We ran DFT-PBEsol on Ir(111) with Al in a quarter of its top layer (remark: the added element's arrangement is assumed) and found that its work function is 5.33 eV. When TiN(111), with a full layer of NH in the places of the next N is calculated with rev-vdW-DF2 (remark: an idealized termination), the work function is 2.86 eV.